Simulation summary

ordered Nb₃Al₀.₅Ga₀.₅ (Amm2, #38); LDA; density of states within about 0.2 eV of the Fermi energy 0.615 states/eV per atom
MnTiF₆ (Fm-3m, #225); optB88-vdW (remark: doubtful: it includes the strain energy of another functional's geometry); E_f -3.3 eV/atom
Sc₃CrN (Pm-3m, #221); PBEsol (remark: not the ground state); total magnetic moment per atom 0.7 μB per atom
AgBiTe₂ (P4/mmm, #123); vdW-DF3-opt2 (remark: doubtful: it includes the strain energy of another functional's geometry); E_f 0.0 eV/atom
Ag2AlGaSe4 (I-4), +0.8% biaxial strain in the (001) plane; SCAN; computed min. direct gap 1.169 eV
CuAg₅As₂S₈ (C2, #5), at 1 GPa; SevenNet-0 (machine-learned potential); cell volume per atom 22 Å³/atom
SeS (P1), at 1.5 GPa; LDA (remark: doubtful); directional harmonic mean hole mass ⟨1/mh*⟩⁻¹ 0.488 m_0
RbIn₂TiCl₆ (R3, #146), (0001)-plane biaxial strain: +0.75%; PBEsol; cell volume per atom 30 Å³/atom
BaSrMg₅Ag₅ (Pmmm, #47); AM05 (remark: doubtful: it includes the strain energy of another functional's geometry); E_f -0.2 eV/atom
SbAsTe₃ (Pm, #6), Pm chemical order, 67% hetero-pairs; LDA (remark: doubtful: the gap is so narrow that the bands may be crossed or inverted); computed band gap Eg 0.1 eV
Cs₄BiSbO₅ (Cm, #8); HSE06; computed min. direct gap 3.858 eV; median optical transition energy 8.697 eV
Ta₃PdPt₂ (P4/mmm, #123); MACE-MPA-0 (machine-learned potential); cell volume per atom 16 Å³/atom